DFT results

[r2SCAN+rVV10 with HSE06 band edges] lead sulfide (110) [Fm3̄m] on indium oxyfluoride (101) [Fddd] (remark: this method missed its lab check): conduction offset (film less substrate) = -0.13 eV